PN2Br5 (space group P1, triclinic) by PET-MAD-S 1.6+D3(BJ) (machine-learned potential) (remark: doubtful: the cell isn't fully relaxed) → isotropic shear modulus μ (Hill approximation) 3.27 GPa, Hill-averaged Young's modulus 7.99 GPa, ν_H 0.223
hexagonal lithium peroxide (space group P63/mmc, hexagonal) by PBEsol → isotropic shear modulus μ (Hill approximation) 53.01 GPa, Hill-averaged Young's modulus 129.4 GPa, C11 171.6 GPa, C12 58.50 GPa, C13 13.81 GPa
HfCs2ClBr5 (space group I4mm, tetragonal) by PBEsol → isotropic shear modulus μ (Hill approximation) 6.18 GPa, Hill-averaged Young's modulus 15.62 GPa, C11 20.11 GPa, C12 5.06 GPa, C13 7.96 GPa
Sc4As2SbSe (space group P2/m) by PET-OMat-S (machine-learned potential) → isotropic shear modulus μ (Hill approximation) 46.48 GPa, Hill-averaged Young's modulus 116.2 GPa, ν_H 0.250, polycrystalline longitudinal sound velocity 5.261 km s⁻¹, polycrystalline shear wave velocity 3.039 km s⁻¹, elastic Debye temperature θ_D 359.1 K
Y4SiGeTe2 (space group Imma, orthorhombic), ordered Imma structure with 62% unlike-atom pairs by PET-OMAD-S (machine-learned potential) → isotropic shear modulus μ (Hill approximation) 36.26 GPa, Hill-averaged Young's modulus 90.55 GPa, maximum zone-centre phonon frequency ω_max of the modelled cell 292.6 1/cm, energy relative to the ordered P2/m structure 40.05 meV/atom, ν_H 0.249, polycrystalline longitudinal sound velocity 4.396 km s⁻¹
CmO2 (space group Fm-3m, cubic) by PBEsol → isotropic shear modulus μ (Hill approximation) 64.57 GPa, Hill-averaged Young's modulus 174.0 GPa, C11 335.0 GPa, C12 117.2 GPa, C44 44.87 GPa, largest single-site spin moment (m_max) 6.041 Bohr magnetons
SnTi2 (space group P63/mmc, hexagonal) by HSE06 → isotropic shear modulus μ (Hill approximation) 72.78 GPa, Hill-averaged Young's modulus 183.7 GPa, C11 240.1 GPa, C12 107.0 GPa, C13 47.15 GPa, C33 276.4 GPa
Al5N2Sb3 (space group Cm) by PET-MAD-S 1.6 (machine-learned potential) → isotropic shear modulus μ (Hill approximation) 34.80 GPa, Hill-averaged Young's modulus 87.05 GPa, ν_H 0.251, polycrystalline longitudinal sound velocity 4.841 km s⁻¹, polycrystalline shear wave velocity 2.792 km s⁻¹, elastic Debye temperature θ_D 342.0 K